lead(II) selenide, nanosheet; DFT-PBE; E_vac − E_VBM: 4.5 eV
gallium(III) phosphide, (110) slab, approximately 12 Å thick; DFT-PBEsol; E_vac − E_VBM: 5.4 eV
trigonal Ga₂AlSb₃(11-20) surface (P3m1, no. 156), 4.4 Å thick layer; HSE06@PBE; E_vac − E_VBM: 5.2 eV
Ga₂SeS, nanosheet; DFT-HSE06 (remark: doubtful); E_vac − E_VBM: 6.0 eV
monoclinic WMo₂S₃Se₃ (Cm, no. 8), nanosheet, 2 layers thick; r2SCAN+D3(BJ) (remark: doubtful); E_vac − E_VBM: 5.1 eV
1T-tin(IV) selenide, nanosheet, 1 layer thick; DFT-HSE06; E_vac − E_VBM: 6.5 eV
orthorhombic tantalum(V) oxide(010) surface (Pmmn, no. 59), 13.1 Å thick layer; DFT-r2SCAN; E_vac − E_VBM: 5.9 eV
Ba2LaTaO6 (C2/m), (010) surface, 9.1 Å film; DFT-PBEsol; E_vac − E_VBM: 5.1 eV